DFT results

Compound & Symmetry & Method & Remark & Formation energy referenced to the C2/m phases of BaAgI₃ and BaAgBr₃ [meV atom⁻¹] \\
\hline
BaAgIBr2 & C2/m & HISS & doubtful: it includes the strain energy of another functional's geometry & 15.39 \\